Calculated properties

In-Ga-Zn oxide (amorphous, 2:1:2 metal atomic ratio), Zn atom (bonded to 4 O; 3.38 Å from the defect) at an O vacancy holding one H (charge -1; as H on metal; the missing O was bonded to 3 In and 1 Ga; nearest metals Ga at 1.6 Å, In at 2.2 Å, In at 2.4 Å, In at 2.5 Å and Ga at 3.4 Å) by DFT (r2SCAN) (remark: not checked against measurements; a learned potential made the glass; the structure isn't a minimum in HSE06; it may ionize in a larger cell; metals trap two of the electrons, and in HSE06 such forms are almost never as stable as charge +1; without the cell's charged background, about 0.2 eV higher per unit of positive charge; with the core hole its sign may differ) => initial-state zinc 1s core-electron binding energy minus its mean value in the film without defects -0.19 eV, initial-state Zn 1s core-level shift (CLS) from the same atom's binding energy in the pristine structure -0.45 eV
clean (110) surface of tungsten, C atom (in CO; bonded to O, and to 3 W of the surface) of the adsorbed product of the step W(CO)6 → W(CO)5* + CO*, adsorbate coverage of 0.88 per nm² by RPBE ΔSCF on r2SCAN+rVV10 geometries (remark: its lab check passed, but had no case like this; the product may have lower forms) => binding energy E<sub>b</sub> of the carbon 1s level with respect to the Fermi energy after calibration to one experimental line 284.62 eV
gold (space group Fm-3m, #225), free-standing (110) slab, 1.75 nm thick,, [001] transport, 12 ML slab, 300 K by DFT (r2SCAN) (remark: not checked against measurements) => width-normalised Sharvin conductance G<sub>Sh</sub>/W 16.7 G₀/nm, specific ballistic conductance G<sub>b</sub>/A 0.740 ×10¹⁵ S/m², (G<sub>bal</sub>/A)/(G<sub>bal</sub>/A)_bulk 0.853, relative conductivity σ/σ<sub>bulk</sub> (constant-τ approximation, same τ for both) 0.699
HF adsorbed on diamond(111), with one H on each top C atom, coverage 1.14 per nm², intact by RPA@PBEsol//r2SCAN+rVV10 (remark: not checked against measurements) => adsorption energy E<sub>ads</sub> (negative = exothermic) -0.03 eV
clean TiN(100), tetrakis(dimethylamido)zirconium adsorbed on a full inhibitor layer of bis(dimethylamino)dimethylsilane (bound by SiMe2(NMe2)2 → SiC4H12N* + C2H6N*; 1.1 per nm²), less one molecule per cell,, supercell area of 1.78 nm² by transition-state theory on rev-vdW-DF2//r2SCAN+rVV10 (remark: not checked against measurements; its electronic state is in doubt; with estimated vibrations) => E<sub>a</sub>(molecular desorption, 250 °C) in the Arrhenius rate law 2.74 eV, lg(k<sub>des</sub>/s⁻¹), molecular desorption, T = 150 °C -8.0, lg(k<sub>des</sub>/s⁻¹), molecular desorption, T = 250 °C -1.8, lg(k<sub>des</sub>/s⁻¹), molecular desorption, T = 350 °C 2.4
reaction C2H2* → 2 CH* on Si-terminated C49-TiSi2(021) (axes a < c < b) by rev-vdW-DF2 => transition-state C–C bond length for the bond being broken 1.89 angstrom, modulus of the imaginary harmonic frequency of the transition structure on a rigid slab 453 1/cm, net adsorbate charge at the transition state from Bader analysis -2.46 e, ΔE<sub>ZPE</sub>‡ for the forward reaction -0.10 eV
gaseous [Mg(OEt)2]2 by PBE0-D3(BJ) => closest Mg-O separation between the central atom and its ligands 1.772 angstrom, d<sub>max</sub>(Mg-O), center to ligand 1.935 angstrom, partial charge on the central Mg from IAO population analysis 1.70 e, QTAIM charge on the central Mg 1.76 e, central atom–central atom distance 2.865 angstrom
wurtzite aluminum nitride, H<sub>i</sub> defect, total magnetic moment 1 μB for q = 0 and 0 μB for q = -1 by HISS + one-dimensional multiphonon theory with HSE06 coupling (remark: one charge is never the lowest (negative U); such values missed their lab check badly, and real capture can be far faster) => direct multiphonon-emission cross section for conduction-band electron capture at 300 K, q = 0 1e-20 cm²
clean (110) surface of molybdenum, surface Mo atom (bonded to 10 Mo, and to O of the adsorbate; 0.2 Å above the adsorbate-free surface's top heavy atom; one of 2 alike) beside intact adsorbed Mo(CO)6, adsorbate coverage of 0.89 per nm² by PBEsol ΔSCF on r2SCAN+rVV10 geometries (remark: its lab check passed, but had no case like this; partly dissociated, with a bond stretched by over 18%) => binding energy E<sub>b</sub> of the molybdenum 3d5/2 level with respect to the Fermi energy after calibration to one experimental line 227.80 eV, Mo 3d5/2 relative binding energy (substrate line set to zero) -0.10 eV
hydroxylated (-111) surface of monoclinic HfO<sub>2</sub> with 2.3 terminal and 2.3 bridging OH groups per nm², Ga atom (bonded to 3 C, and to O of the surface) of intact adsorbed GaEt3, adsorbate coverage of 0.76 per nm² by r2SCAN ΔSCF on r2SCAN+rVV10 geometries (remark: not checked against measurements) => core-level Ga 2p3/2 binding-energy shift (relative to Ga bonded to 3 C in gaseous GaEt3) -1.79 eV, initial-state part of the Ga 2p3/2 shift (relative to Ga bonded to 3 C in gaseous GaEt3) -0.73 eV, final-state (screening) part of the Ga 2p3/2 shift (relative to Ga bonded to 3 C in gaseous GaEt3) -1.06 eV
(10-10) niobium disilicide surface (space group P6<sub>4</sub>22, #181), outer planes as cut: Si2/Si/Nb2/Si at depths of 0.0/0.7/1.4/2.2 Å by RPBE//rev-vdW-DF2 (remark: not checked against measurements) => surface energy σ (at mid-range chemical potentials) 1.81 J/m^2
alpha-alumina (space group R-3c, #167), Va<sub>Al</sub>-mediated Y<sub>Al</sub> diffusion, path: the lowest for long-range travel, charge -3 by DFT (PBEsol) (remark: a rival form or path lies close; not checked against measurements) => minimum eigenvalue of ΔP<sub>ij</sub> = P<sub>ij</sub>(saddle) − ⟨P<sub>ij</sub>(ground state)⟩, averaged over orientations, P being the elastic dipole tensor (positive for expansion) -11.9 eV, intermediate principal value of the saddle-point elastic dipole tensor relative to the orientation-averaged ground state (positive = expansive) 10.2 eV, largest eigenvalue of ΔP<sub>ij</sub> = P<sub>ij</sub>(saddle) − ⟨P<sub>ij</sub>(ground state)⟩ averaged over orientations (positive for lattice expansion) 25.7 eV
O interstitial inside the layer of free-standing monolayer 2H-WSe<sub>2</sub> by hybrid DFT (HSE06) (remark: such values missed their lab check) => (-/0) charge transition level above the VBM 2.33 eV, (-/0) charge transition level below the CBM -0.25 eV, (0/-1) charge transition level relative to the vacuum level -3.15 eV
adsorbed SiH<sub>2</sub>Cl<sub>2</sub> on rutile TiO<sub>2</sub>(110) after chlorination to 2.6 terminal plus 2.6 bridging Cl per nm², non-dissociative adsorption, θ = 0.87 nm⁻² by r2SCAN+rVV10 (remark: at best metastable, as a reacted form is lower in r2SCAN+rVV10) => shortest bond from adsorbate Cl to surface Ti 2.90 angstrom, largest change in Si-Cl bond length on adsorption 0.028 angstrom, largest change in Si-H bond length on adsorption -0.008 angstrom
amorphous Ta2O5 with 4.7 OH per nm², reaction MoOCl4 → MoOCl3* + Cl* (with one of the surface's O pulled off it and onto the Mo), 1.27 nm² cell by optB88-vdW//r2SCAN+rVV10 (remark: r2SCAN+rVV10 missed its lab check on barriers; a lower path may exist; one patch of a glass that a learned potential made; the slab has a lower form) => apparent activation energy relative to the separated reactants -1.25 eV
IGZO (space group P2/m, #10), Hf<sub>In</sub>–Va<sub>Ga</sub> center, Ga and Zn ordered in rows, charge -1, spin 1/2, on the In site with 6 O at a mean 2.19 Å, about C1 symmetry, nucleus: Hf with 7 O at 1.97 to 2.41 Å, part of the defect, 4.5 Å from the atom with the most spin by r2SCAN on HSE06 geometries (remark: the isotropic part lacks core polarization) => Hf-177 isotropic HFCC -0.51 MHz, dipolar ¹⁷⁷Hf hyperfine coupling constant T (A∥ = a<sub>iso</sub> + 2T) 0.07 MHz
In-Ga-Zn oxide (amorphous, 2:1:3 metal atomic ratio), Zn atom (bonded to 4 O; 2.99 Å from the defect) at interstitial H (charge +1; as a hydroxyl; nearest metals Zn at 2.3 Å, In at 2.3 Å, Zn at 2.4 Å, Ga at 2.7 Å and Zn at 3.0 Å) by LAK on r2SCAN geometries (remark: such values missed their lab check; a learned potential made the glass) => ⁶⁷Zn NQCC (C_Q) 18.1 MHz
hydroxylated wurtzite ZnO(0001) with 5.6×10¹⁴ cm⁻² bridging OH groups, reaction O-H* + Sn(tBu)(NMe2)3 → O-Sn(tBu)(NMe2)2* + HNMe2 (first ligand exchange), surface supercell of 1.08 nm² by r2SCAN+rVV10 (remark: the polar slab has an unscreened field) => TS distance between the H and N atoms that become bonded 1.34 angstrom, TS distance between the Sn and O atoms that become bonded 2.10 angstrom, TS bond length of the O–H bond that is cleaved 1.18 angstrom, TS bond length of the Sn–N bond that is cleaved 2.32 angstrom, lower bound on the imaginary frequency of the transition state 909 1/cm
amorphous SiO<sub>2</sub> slab bearing 1.4 free OH groups per square nanometer, recoil ejection of O from the surface, 1.45 nm² slab at 0 K, O launched at 11.25 eV along the outward normal from 0.64 Å below the top atom, 2 bonds to substrate Si, single run by r2SCAN molecular dynamics (remark: a learned potential made the glass) => mag. moment on the O (atomic spheres, 4.75 fs) 0.00 μ_B, mag. moment on the O (atomic spheres, 10.37 fs) 0.00 μ_B, mag. moment on the O (atomic spheres, 18.17 fs) 0.23 μ_B, mag. moment on the O (atomic spheres, 27.17 fs) 1.32 μ_B, mag. moment on the O (atomic spheres, 40.67 fs) 1.43 μ_B, mag. moment on the O (atomic spheres, 57.17 fs) 1.49 μ_B
(Zn, Hf) co-doped layered hexagonal AlN with 12.5% Zn and 12.5% Hf on the cation sites, layers held flat, relaxed lattice parameters and positions (zero stress), one Al<sub>36</sub>Zn<sub>6</sub>Hf<sub>6</sub>N<sub>48</sub> SQS, no configurational averaging by DFT-LDA (remark: not checked against measurements) => ΔE vs. wurtzite (B4) 132.1 meV per formula unit
second intermediate in the aqueous cleavage of the Zn-O bond of Zn(OH)(H2O)2-OZn(OH)(H2O)2 (a cluster model of an oxide of In, Ga, Zn or Sn, such as IGZO or ITO) by oxalic acid, 3 further explicit waters, etchant at 1 mol/L, a path on which the metal first binds the new group; at this point: with the bond whole and a new group other than water on the metal by B3LYP-D4/C-PCM => Zn–O(leaving group) distance 2.054 angstrom
an isolated pair of neutral He and Rh atoms, lowest electronic state found, head-on collision, by centre-of-mass energy by scalar-relativistic Hartree-Fock (remark: not checked against measurements) => r<sub>min</sub>(E = 1000 eV) 0.2704 angstrom, r<sub>min</sub>(E = 3000 eV) 0.152 angstrom
OH/H-terminated Si(100)-(2×1) (one of each per dimer, all OH on the same side of the dimer row), surface O atom (bonded to Si, and to Hf of the adsorbate; level with the adsorbate-free surface's top heavy atom) beside the adsorbed product of the step O-H* + Hf(NEtMe)4 → O-Hf(NEtMe)3* + HNEtMe, adsorbate coverage of 0.85 per nm² by r2SCAN on r2SCAN+rVV10 geometries (remark: the product may have lower forms) => Bader atomic charge q(O) in the electronic ground state -1.48 e, Q<sub>Bader</sub> of O (final state, incl. core-hole charge) -0.88 e
monoclinic (P21/c) ZrO2 with Si on 3.12% of the cation sites and uncompensated vacancies on 1.56% of the O sites, stress-free, one quasi-random Zr31SiO63 cell by DFT (PBEsol) (remark: not checked against measurements) => smallest pseudocubic lattice constant 5.121 angstrom, intermediate pseudocubic lattice constant 5.181 angstrom, long-axis lattice parameter of the pseudocubic cell 5.307 angstrom
clean (111) surface of platinum, O atom (in C9H9O3Ru; bonded to C; O-C 1.15 Å) of the adsorbed product of the step Ru(dmbd)(CO)3 → C9H9O3Ru* + H* (Ru(dmbd)(CO)3 dissociates at a C-H bond of one of the diene's methyls; dmbd = 2,3-dimethylbutadiene), adsorbate coverage of 0.94 per nm² by r2SCAN on r2SCAN+rVV10 geometries (remark: the program warned about the relaxation's electronic state; the product may have lower forms; a charge-transfer final state, so the main line may lie higher) => Q<sub>Bader</sub> of O (final state, incl. core-hole charge) -0.71 e, core-hole-induced increase in the adsorbate's Bader electron count (overestimates CT) 0.84
aqueous-phase oxidation of Ga(OH)<sub>2</sub>(H<sub>2</sub>O)-AsH<sub>2</sub> (a model cluster for GaAs) with H<sub>2</sub>O<sub>2</sub> at the Ga-As bond, multistep oxidation in 1 M etchant with 3 extra explicit solvent waters by ωB97M-V/SMD//B3LYP-D4 (remark: this method missed its lab check; B3LYP-D4 and ωB97M-V disagree, so the saddle may be misplaced; probably too high, as this functional overestimates saddles with a long O-O bond; the metal has fewer neighbors than in many solids, so may react far more easily than its film; the metal may hold too few waters; ωB97M-V's barriers on metals are below measured ones) => Gibbs energy of activation at 25 °C taken as the largest increase from the reactants or any preceding minimum 117.1 kJ mol⁻¹, base-10 logarithm of the per-bond Eyring rate in s⁻¹ at 25 °C and an etchant concentration of 1 mol L⁻¹ -7.7
SiI3N(C(CH3)(NCH(CH3)2))(CH(CH3)2) adsorbed on Ni/Si-terminated NiSi(111) by optB88-vdW//rev-vdW-DF2 (remark: the same calculation in rev-vdW-DF2 missed its lab check on binding energies; a lower, chelated state may have been missed) => harmonic ΔG<sub>ads</sub> at 200 °C, 10 Pa 0.69 eV, harmonic ΔG<sub>ads</sub> at 300 °C, 10 Pa 1.02 eV, harmonic ΔG<sub>ads</sub> at 400 °C, 10 Pa 1.34 eV
aqueous cleavage of the Si-O bond of Si(OH)-O at a corner of the cube Si8O12, whose other corners bear H (a cluster model of SiO2) by water, associative mechanism, in pure water, 3 extra water molecules treated explicitly by ωB97M-V/SMD//B3LYP-D4 (remark: this method missed its lab check) => Gibbs free energy of association of the separated reactants into the reactant complex at 25 °C 12.9 kJ mol⁻¹, relative Gibbs energy of TS1 (Si-O formation, 25 °C, separated reactants taken as zero) 57.6 kJ mol⁻¹, ΔG(INT) vs. separated reactants (adduct, 25 °C) 56.6 kJ mol⁻¹, relative Gibbs energy of TS2 at 25 °C (Si-O cleavage and 4 H transfers, separated reactants set to zero) 97.9 kJ mol⁻¹, product-complex free energy at 25 °C, referenced to the free reactants 18.3 kJ mol⁻¹
decomposition of surface-bound CCCC to 2 surface-bound C2 fragments on aluminum/iridium-terminated IrAl(110) by harmonic transition-state theory on optB88-vdW//rev-vdW-DF2 (remark: the same calculation in rev-vdW-DF2 missed its lab check on barriers) => log10 of the forward rate constant in s⁻¹ at 200 °C -0.9, log10 of the forward rate constant in s⁻¹ at 300 °C 1.5, log10 of the forward rate constant in s⁻¹ at 400 °C 3.2, common logarithm of the rate constant of the back reaction in s⁻¹ per site, at 300 °C and unit coverages -4.5
the reaction Si2H6* → 2 SiH3* on Rh(111) precovered with 4.0 Cl per nm², 1.01 nm² cell by harmonic transition-state theory on optB88-vdW//rev-vdW-DF2 (remark: the same calculation in rev-vdW-DF2 missed its lab check on clean surfaces' barriers; the path may rise further; any barrier to entering the layer is left out; only an estimate, as no saddle converged; further bonds break past the saddle) => log10 of the reactive sticking coefficient at 300 °C, neglecting site blocking by the layer 0.0
prereaction complex for gas-phase formation of Hf(NH<sub>2</sub>NH)F<sub>3</sub> and HF from HfF<sub>4</sub> and N<sub>2</sub>H<sub>4</sub> by protonolysis, singlet state by PW6B95-D3(BJ)//ωB97X-D3(BJ) (remark: not checked against measurements) => enthalpy change from the free reactants at 298 K -101.1 kJ mol⁻¹
gas-phase protolysis Ni(CH2CHCH2)Cp + N2H4 → Ni(CH2CHCH2)(NH2NH) + CpH by r2SCAN-D4//ωB97X-D3(BJ) (remark: the same calculation in ωB97M-V missed its lab check on activation energies) => activation enthalpy at 298 K relative to the separated reactants on the singlet surface 82.0 kJ mol⁻¹